crystal & case & functional & remark & result \\
\hline
bond scission of adsorbed BHF$_{2}$ that gives BF$_{2}$* and H* on molybdenum (321) & - & harmonic transition-state theory on optB88-vdW//rev-vdW-DF2 & the same calculation in rev-vdW-DF2 missed its lab check on barriers & log10 of the forward rate constant in s⁻¹ (200 °C) 11.8; log10 of the forward rate constant in s⁻¹ (300 °C) 12.1; log10 of the forward rate constant in s⁻¹ (400 °C) 12.3; log10 of the backward rate constant in s⁻¹ (300 °C, per site at unit coverages) 9.5; log10 of the reaction probability per collision from the gas (300 °C) 0.0 \\
the reaction C2H4* → CH2CH* + H* on Rh(111) precovered with 4.0 C per nm² & 1.01 nm² cell & harmonic transition-state theory on RPBE//rev-vdW-DF2 & - & log10 of the forward rate constant in s⁻¹ (200 °C) 5.2; log10 of the forward rate constant in s⁻¹ (300 °C) 6.4; log10 of the forward rate constant in s⁻¹ (400 °C) 7.3; log10 of the backward rate constant in s⁻¹ (300 °C, per site at unit coverages) 9.3 \\
CH$_{2}$NH* → CH$_{2}$* + NH* on Ru(10$\bar{1}$1) & - & harmonic transition-state theory on optB88-vdW//rev-vdW-DF2 & the same calculation in rev-vdW-DF2 missed its lab check on barriers & log10 of the forward rate constant in s⁻¹ (200 °C) 1.4; log10 of the forward rate constant in s⁻¹ (300 °C) 3.6; log10 of the forward rate constant in s⁻¹ (400 °C) 5.1; log10 of the backward rate constant in s⁻¹ (300 °C, per site at unit coverages) -3.6; log10 of the reaction probability per collision from the gas (300 °C) 0.0 \\
reaction Zn(C2H5)(dmap)* → Zn(C2H5)* + dmap* on Cu(111) & dmap: 1-dimethylamino-2-propoxide & harmonic transition-state theory on RPBE//rev-vdW-DF2 & DFT didn't follow the whole path; the reactant is unbound in this method, so this means little & log10 of the forward rate constant in s⁻¹ (200 °C) 9.2; log10 of the forward rate constant in s⁻¹ (300 °C) 9.8; log10 of the forward rate constant in s⁻¹ (400 °C) 10.2 \\